First-principles data

Ba2 Cu1 O4(001) surface (space group I4/mmm); r²SCAN; E_surf 0.4 J/m^2
Mg23 Na1 Sr6(100) surface (space group Fm-3m); r²SCAN; E_surf 0.6 J/m^2
titanium dinitride (TiN2) (space group P-6m2); r²SCAN; volume per atom 10 A^3/atom
Al1 La3 Te7 Ti1 (space group P6_3); r²SCAN; E_f -1.4 eV per atom
Cd2 Mg1 Sb2 (space group P-3m1); r²SCAN; E_f -0.2 eV per atom
Li2Ni9Si3O16 (space group Cm); HSE06; calculated E_g^dir 4.35 eV
Bi2 Ta1 Ti1 (space group P4mm); r2SCAN+D4; volume per atom 25 A^3/atom
K1 Li1 Mg1 P1 Sb1(100) surface (space group P4/nmm); r2SCAN+rVV10; work function φ 3.2 eV
SnGeS2 (space group P21/c); r2SCAN+rVV10; shear modulus 22 GPa; tensile modulus 54 GPa
N6 Ti1 Zr5 (space group P-3m1); r2SCAN with the coupling to phonons; electronic heat capacity coefficient γ_el (r2SCAN functional) 17.48 mJ/(mol K²)
Be2 Mg1 S3 (space group I-4m2), temperature: 300, grain: 20, mass of: Mg, mass: 65.4; Boltzmann equation in r2SCAN, with Mg's mass set to 65.4; coherence fraction κ_C/(κ_P + κ_C) at 300 K from r2SCAN BTE calculations with one element's mass modified 0.47 %; r2SCAN BTE 4ph share of heat-carrying phonon scattering at T = 300 K with mass substitution on one element 5.4 %; mean free path Λ_50 at which the normalized cumulative κ_lat reaches 0.5 (r²SCAN BTE, one element's mass modified, T = 300 K) 101.9 nm; a-axis lattice thermal conductivity κ_lat at 300 K with mass substitution on one element (r2SCAN, phonon BTE) 27.94 W/mK; b-direction κ_ph at 300 K from the Peierls–Boltzmann equation at the r²SCAN level, with one element assigned a different atomic mass 27.94 W/mK; lattice thermal conductivity along the c axis at 300 K (BTE, r2SCAN, one element's mass modified) 13.98 W/mK
NiAlSi (space group F-43m); r²SCAN; E_f -0.5 eV per atom
Sc(C2H3O3N2)(OH)F (space group P2_1); HSE06; optical permittivity ε_opt 2.52; lowest zone-center optical phonon frequency 25 cm^-1; maximum phonon frequency ω_max at Γ (with NAC) 3754 cm^-1
Pb3 Sn2 (space group Cmcm); linear response in PBEsol; electron-phonon coupling strength 1.29
Sr2NdO3 (space group Immm); r2SCAN+rVV10 (remark: 4f moments left out); net magnetization 0.0 μ_B/atom
Al1 N4 Ti6 (space group P6_3/mmc); r²SCAN; volume per atom 12 A^3/atom